Simulation summary

Crystal & Space group & System & Method & Remark & Result \\
\hline
TaNbC & P3m1 & (11-20) surface, 7.8 Å film & optB86b-vdW & - & density of states within about 0.2 eV of the Fermi energy 0.622 states/eV per atom \\
MoNiCu₂ & P4mm & - & DFT-LDA & - & density of states within about 0.2 eV of the Fermi energy 0.681 states/eV per atom; Fermi velocity averaged over the Fermi surface 3.567 10⁵ m/s \\
Ti₆GaN & - & slab model of the (11-20) surface, approximately 12 Å thick, indexed in the unit cell of the ordered structure & DFT-LDA & - & density of states within about 0.2 eV of the Fermi energy 1.260 states/eV per atom \\
Ti₂Pd₂In & - & slab model of the (100) surface, approximately 11 Å thick, indexed in the ordered unit cell, with Pt on the outermost Pd sites & vdW-DF-cx & doubtful: the cells may be in different spin or electronic states, so their differences needn't come from the stated change & density of states within about 0.2 eV of the Fermi energy 1.126 states/eV per atom \\
NaFeH₃ & P6₃/mmc & - & TASK & - & density of states within about 0.2 eV of the Fermi energy 0.263 states/eV per atom; electron spin polarization in an energy window around E_F -63.45 %; maximum atom-resolved spin moment 2.364 μ_B \\
HfPdNiAl & P-6m2 & (11-20)-oriented surface, 8.3 Å thick & DFT-LDA & - & density of states within about 0.2 eV of the Fermi energy 0.648 states/eV per atom \\
L12 Fe₃Ni & - & (111)-oriented surface, 4.0 Å thick & GGA-PBEsol & - & density of states within about 0.2 eV of the Fermi energy 1.129 states/eV per atom; electron spin polarization in an energy window around E_F -72.41 %; maximum atom-resolved spin moment 2.675 μ_B \\
WRu5 & - & (10-10) film, about 8 Å thick ({11-20} on the underlying hexagonal axes), with Cu for the outermost Ru & GGA-PBEsol & - & density of states within about 0.2 eV of the Fermi energy 0.936 states/eV per atom \\